First-principles data

LAK with a full core hole on r2SCAN geometries predicts that the O atom (of those within 4 Å) whose 1s level changes most at an O vacancy (charge +2) in non-crystalline In–Ga–Zn oxide with [In]:[Ga]:[Zn] = 4:1:1 (remark: such values missed their lab check; a learned potential made the glass; some sites include a lasting rearrangement of the glass) has an O K-edge XAS onset energy averaged over 31 sites (at a cross section of 0.25 Mb, broadened by 1 eV, aligned to the experimental ZnO peak) of 531.44 eV, a 31-site minimum of the O K-shell photoabsorption threshold Eth (0.25 Mb crossing, 1 eV smearing, calibrated to the experimental ZnO peak position) of 530.02 eV, a highest site-resolved O K-edge NEXAFS onset (31 sites, threshold of 0.25 Mb, spectra broadened by 1 eV and calibrated to the experimental peak of ZnO) of 532.58 eV, a 1σ(E_onset) for O K-edge absorption over 31 sites of 0.53 eV, a mean O K-edge onset energy of the 5 sites coordinated by 2 In and 1 Ga (at a cross section of 0.25 Mb, 1 eV broadening, aligned to the experimental ZnO peak) of 531.76 eV and an arithmetic mean of the oxygen K-edge onsets of the 4 sites with bonds to 2 indium, 1 gallium and 1 zinc atoms (defined at 0.25 Mb, 1 eV spectral broadening, energy axis calibrated with the measured ZnO peak) of 531.43 eV. r2SCAN with half a core hole gives an O atom (neighbours Ga at 1.85 Å (which has 4 O), In at 2.10 Å (5 O), In at 2.19 Å (5 O), In at 2.64 Å (6 O)) in a-In-Ga-O (cation ratio In:Ga = 3:1) (defect-free, melt-quenched sample 6, broadened by 1 eV, energy scale aligned to the experimental peak of ZnO) (remark: such values missed their lab check; a learned potential made the glass) an oxygen K-edge photoabsorption onset (defined by σ reaching 0.25 Mb) of 531.91 eV, a center of gravity of the O K-edge absorption from 528 to 548 eV of 538.47 eV, a position of the 1st of 3 absorption peaks at the O K edge of 534.7 eV, an O K-edge photoabsorption peak location (no. 2 of 3) of 538.2 eV and an O K-edge photoabsorption peak location (no. 3 of 3) of 542.0 eV. LAK with a full core hole on r2SCAN geometries predicts that a random O atom in non-crystalline In–Ga–Zn oxide with [In]:[Ga]:[Zn] = 2:2:1 (in the absence of defects) (remark: such values missed their lab check; a learned potential made the glass) has an O K-edge XAS onset energy averaged over 64 sites (at a cross section of 0.25 Mb, broadened by 1 eV, aligned to the experimental ZnO peak) of 531.94 eV, a 64-site minimum of the O K-shell photoabsorption threshold Eth (0.25 Mb crossing, 1 eV smearing, calibrated to the experimental ZnO peak position) of 530.79 eV, a highest site-resolved O K-edge NEXAFS onset (64 sites, threshold of 0.25 Mb, spectra broadened by 1 eV and calibrated to the experimental peak of ZnO) of 533.32 eV, a 1σ(E_onset) for O K-edge absorption over 64 sites of 0.45 eV, a mean O K-edge onset energy of the 11 sites coordinated by 2 In and 1 Ga (at a cross section of 0.25 Mb, 1 eV broadening, aligned to the experimental ZnO peak) of 531.68 eV and an arithmetic mean of the oxygen K-edge onsets of the 5 sites with bonds to 2 indium, 1 gallium and 1 zinc atoms (defined at 0.25 Mb, 1 eV spectral broadening, energy axis calibrated with the measured ZnO peak) of 532.22 eV. LAK with a full core hole on r2SCAN geometries predicts that an O atom (neighbours In at 2.04 Å (which has 6 O), In at 2.07 Å (5 O), In at 2.12 Å (6 O); 2.58 Å from the defect) at an O vacancy (charge 0; the missing O was bonded to 3 In and 1 Ga; nearest metals Ga at 1.6 Å, In at 2.0 Å, In at 2.6 Å, In at 2.6 Å and In at 3.6 Å) in amorphous In-Ga-Zn oxide (In:Ga:Zn = 3:2:1) (1 eV broadening, energy scale calibrated to ZnO's measured peak) (remark: such values missed their lab check; a learned potential made the glass) has an oxygen K-edge photoabsorption onset (defined by σ reaching 0.25 Mb) of 531.09 eV, a center of gravity of the O K-edge absorption from 528 to 548 eV of 538.33 eV, a position of the 1st of 2 absorption peaks at the O K edge of 532.8 eV and an O K-edge photoabsorption peak location (no. 2 of 2) of 538.9 eV. r2SCAN with half a core hole gives an O atom (neighbours Ga at 1.81 Å (which has 4 O), Ga at 1.86 Å (5 O), Zn at 2.00 Å (4 O)) in a-Ga-Zn-O (cation ratio Ga:Zn = 2:1) (defect-free, melt-quenched sample 1, broadened by 1 eV, energy scale aligned to the experimental peak of ZnO) (remark: such values missed their lab check; a learned potential made the glass) an oxygen K-edge photoabsorption onset (defined by σ reaching 0.25 Mb) of 532.58 eV, a center of gravity of the O K-edge absorption from 528 to 548 eV of 539.50 eV, a position of the 1st of 3 absorption peaks at the O K edge of 535.9 eV, an O K-edge photoabsorption peak location (no. 2 of 3) of 539.3 eV and an O K-edge photoabsorption peak location (no. 3 of 3) of 543.3 eV. LAK with a full core hole on r2SCAN geometries gives an O atom (neighbours Ga at 1.79 Å (which has 4 O), Ga at 1.80 Å (4 O)) in non-crystalline In–Ga–Zn oxide with [In]:[Ga]:[Zn] = 1:1:2 (defect-free, melt-quenched sample 7, broadened by 1 eV, energy scale aligned to the experimental peak of ZnO) (remark: such values missed their lab check; a learned potential made the glass) an oxygen K-edge photoabsorption onset (defined by σ reaching 0.25 Mb) of 531.73 eV, a center of gravity of the O K-edge absorption from 528 to 548 eV of 538.30 eV, a position of the 1st of 2 absorption peaks at the O K edge of 534.5 eV and an O K-edge photoabsorption peak location (no. 2 of 2) of 544.4 eV. r2SCAN with a full core hole gives an O atom (neighbours Ga at 1.85 Å (which has 5 O), Ga at 1.86 Å (4 O), Zn at 2.05 Å (5 O), Ga at 2.07 Å (6 O)) in non-crystalline In–Ga–Zn oxide with [In]:[Ga]:[Zn] = 1:4:1 (defect-free, melt-quenched sample 7, broadened by 1 eV, energy scale aligned to the experimental peak of ZnO) (remark: such values missed their lab check; a learned potential made the glass) an oxygen K-edge photoabsorption onset (defined by σ reaching 0.25 Mb) of 533.34 eV, a center of gravity of the O K-edge absorption from 528 to 548 eV of 539.47 eV, a position of the 1st of 4 absorption peaks at the O K edge of 535.0 eV, an O K-edge photoabsorption peak location (no. 2 of 4) of 541.5 eV, an O K-edge photoabsorption peak location (no. 3 of 4) of 543.7 eV and an O K-edge XAS peak position (4th of 4 peaks) of 547.3 eV. r2SCAN with half a core hole predicts that an O atom (neighbours Zn at 1.89 Å (which has 4 O), Zn at 1.90 Å (4 O), Zn at 1.99 Å (4 O), Zn at 2.10 Å (5 O)) in a-InGaZnO4 model prepared by cooling at 270 K/ps (defect-free, melt-quenched sample 6, broadened by 1 eV, energy scale aligned to the experimental peak of ZnO) (remark: such values missed their lab check; a learned potential made the glass) has an oxygen K-edge photoabsorption onset (defined by σ reaching 0.25 Mb) of 532.14 eV, a center of gravity of the O K-edge absorption from 528 to 548 eV of 539.22 eV, a position of the 1st of 4 absorption peaks at the O K edge of 533.6 eV, an O K-edge photoabsorption peak location (no. 2 of 4) of 536.0 eV, an O K-edge photoabsorption peak location (no. 3 of 4) of 538.3 eV and an O K-edge XAS peak position (4th of 4 peaks) of 543.2 eV. LAK with a full core hole on r2SCAN geometries predicts that an O atom (neighbours Zn at 1.95 Å (which has 4 O), In at 2.10 Å (5 O), In at 2.16 Å (6 O), In at 2.28 Å (6 O)) in a-In-Zn-O (cation ratio In:Zn = 2:1) (defect-free, melt-quenched sample 3, broadened by 1 eV, energy scale aligned to the experimental peak of ZnO) (remark: such values missed their lab check; a learned potential made the glass) has an oxygen K-edge photoabsorption onset (defined by σ reaching 0.25 Mb) of 531.71 eV, a center of gravity of the O K-edge absorption from 528 to 548 eV of 538.32 eV, a position of the 1st of 3 absorption peaks at the O K edge of 533.7 eV, an O K-edge photoabsorption peak location (no. 2 of 3) of 536.6 eV and an O K-edge photoabsorption peak location (no. 3 of 3) of 546.5 eV. r2SCAN with half a core hole predicts that an O atom (neighbours In at 2.12 Å (which has 6 O), In at 2.18 Å (6 O), In at 2.20 Å (6 O), In at 2.30 Å (6 O)) in non-crystalline In–Ga–Zn oxide with [In]:[Ga]:[Zn] = 10:1:1 (defect-free, melt-quenched sample 7, broadened by 1 eV, energy scale aligned to the experimental peak of ZnO) (remark: such values missed their lab check; a learned potential made the glass) has an oxygen K-edge photoabsorption onset (defined by σ reaching 0.25 Mb) of 531.60 eV, a center of gravity of the O K-edge absorption from 528 to 548 eV of 538.40 eV, a position of the 1st of 2 absorption peaks at the O K edge of 533.6 eV and an O K-edge photoabsorption peak location (no. 2 of 2) of 538.8 eV. r2SCAN with half a core hole predicts that an O atom (neighbours Ga at 1.89 Å (which has 5 O), In at 2.14 Å (6 O), In at 2.18 Å (6 O), In at 2.48 Å (6 O)) in amorphous In-Ga-Zn oxide (In:Ga:Zn = 2:1:1) (defect-free, quenched sample 8, 1 eV broadening, energy scale calibrated to ZnO's measured peak) (remark: such values missed their lab check; a learned potential made the glass) has an oxygen K-edge photoabsorption onset (defined by σ reaching 0.25 Mb) of 531.88 eV, a center of gravity of the O K-edge absorption from 528 to 548 eV of 538.63 eV, a position of the 1st of 3 absorption peaks at the O K edge of 533.9 eV, an O K-edge photoabsorption peak location (no. 2 of 3) of 536.4 eV and an O K-edge photoabsorption peak location (no. 3 of 3) of 539.0 eV. r2SCAN with half a core hole predicts that an O atom (neighbours In at 2.04 Å (which has 4 O), In at 2.12 Å (5 O), In at 2.15 Å (5 O); 2.58 Å from the defect) at an O vacancy (charge +2; the missing O was bonded to 3 In; nearest metals In at 2.4 Å, In at 2.5 Å, In at 3.0 Å, Zn at 3.1 Å and In at 3.2 Å) in amorphous In-Ga-Zn oxide (In:Ga:Zn = 3:1:1) (1 eV broadening, energy scale calibrated to ZnO's measured peak) (remark: such values missed their lab check; a learned potential made the glass) has an oxygen K-edge photoabsorption onset (defined by σ reaching 0.25 Mb) of 531.17 eV, a center of gravity of the O K-edge absorption from 528 to 548 eV of 538.29 eV, a position of the 1st of 2 absorption peaks at the O K edge of 532.7 eV and an O K-edge photoabsorption peak location (no. 2 of 2) of 536.7 eV.